DFT results

Q: What does RPBE give for FeGe2TaO6 in Fm-3m (remark: doubtful: it includes the strain energy of another functional's geometry)?
A: The formation energy is -1.21 eV/atom.

Task: estimate the RPBE result for Ni2SeS in P-6m2 (remark: doubtful: it includes the strain energy of another functional's geometry).
Answer: formation energy -0.14 eV/atom

Task: estimate the r2SCAN result for Ta6C2N in P312.
Answer: formation energy -0.80 eV/atom

Q: What does PBEsol give for Sn5Si4Ge in R3m?
A: The formation energy is 0.18 eV/atom.

Q: What does MACE-MPA-0+D3(BJ) (machine-learned potential) give for Sr4HfZrSn2O12 in I4/m?
A: The formation energy is -3.03 eV/atom.

Q: What does MACE-MPA-0 (machine-learned potential) give for HfZrGeSiO8 in I-4?
A: The formation energy is -2.98 eV/atom.

Task: estimate the PBEsol+D3(BJ) result for CsRb3Li2In2Cl12 in R3m (remark: doubtful: it includes the strain energy of another functional's geometry).
Answer: formation energy -1.82 eV/atom

Task: estimate the optB88-vdW result for a nanosheet of Ti2Cl3Br3 in Cm (1-layer) (remark: doubtful: it includes the strain energy of another functional's geometry).
Answer: formation energy -1.75 eV/atom

Q: What does SevenNet-l3i5 (machine-learned potential) give for CaCdF4 in C2/m?
A: The formation energy is -3.11 eV/atom.

Task: estimate the MACE-MPA-0 (machine-learned potential) result for SnPb5O8 in P42212.
Answer: formation energy -1.37 eV/atom

Task: estimate the PET-MAD-S 1.6 (machine-learned potential) result for a sheet of TaRhS4.
Answer: formation energy -0.94 eV/atom

Q: What does PET-OMAD-S (machine-learned potential) give for Zr5C2N3 in R-3m?
A: The formation energy is -1.61 eV/atom.

Q: What does PBE give for InGaNAs in P3m1?
A: The formation energy is 0.22 eV/atom.

Q: What does PBE+D3(BJ) give for Bi2InSbSe6 in Cm?
A: The formation energy is -0.39 eV/atom.

Task: estimate the PBEsol result for Ru2NiAl3 in Cmmm.
Answer: formation energy -0.70 eV/atom

Task: estimate the WC result for CoNi3B2 in Fmm2 (remark: doubtful: it includes the strain energy of another functional's geometry).
Answer: formation energy -0.35 eV/atom

Q: What does PBE+D3 give for SnGeSb4Te8 in Cm (remark: doubtful: it includes the strain energy of another functional's geometry)?
A: The formation energy is -0.15 eV/atom.

Q: What does LDA give for a nanosheet of TiGePTe2 in R3m (1-layer)?
A: The formation energy is -0.31 eV/atom.

Task: estimate the PET-OMAD-S (machine-learned potential) result for In4AsSb3 in Amm2.
Answer: formation energy -0.09 eV/atom

Q: What does PET-OMat-S+D3(BJ) (machine-learned potential) give for a nanosheet of Ga2TeS in R3m (1-layer)?
A: The formation energy is -0.38 eV/atom.

Task: estimate the LDA result for CdHgZr2S6 in R32.
Answer: formation energy -1.12 eV/atom

Task: estimate the LDA result for W3AlC2 in P63/mmc.
Answer: formation energy 0.08 eV/atom

Task: estimate the PBEsol result for SnPbZrTiO6 in Imm2.
Answer: formation energy -2.47 eV/atom

Q: What does PBEsol give for TiGe2O6 in C2?
A: The formation energy is -2.08 eV/atom.

Q: What does PET-OMAD-S (machine-learned potential) give for W3Mo5 in Pmmm?
A: The formation energy is 0.00 eV/atom.

Q: What does r²SCAN+D3(BJ)-ATM give for Re3MoS3Se2Te3 in Cm (remark: doubtful: it includes the strain energy of another functional's geometry)?
A: The formation energy is -0.31 eV/atom.

Task: estimate the PBEsol result for Ta3Al3C5 in Cm.
Answer: formation energy -0.13 eV/atom

Task: estimate the PET-OMAD-S (machine-learned potential) result for CsRbSnI4Br2 in I-4m2.
Answer: formation energy -1.15 eV/atom

Q: What does PBE give for Cs2PbCdBr6 in P4/mmm (remark: doubtful: it includes the strain energy of another functional's geometry)?
A: The formation energy is -1.36 eV/atom.

When GeSe (Pnma) is measured, the formation enthalpy is -50.3 kJ/mol (298.15 K).
Task: estimate the LDA result for alpha-GeSe in Pnma (remark: doubtful: it includes the strain energy of another functional's geometry).
Answer: formation energy -0.25 eV/atom

When SiO2 (P3221) is measured, the formation enthalpy is -3.15 eV/atom (α-quartz, 298 K).
Q: What does WC give for α-quartz silicon(IV) oxide (remark: doubtful: it includes the strain energy of another functional's geometry)?
A: The formation energy is -2.85 eV/atom.

Task: estimate the MACE-MPA-0 (machine-learned potential) result for BaAg2O2 in I41/amd.
Answer: formation energy -1.23 eV/atom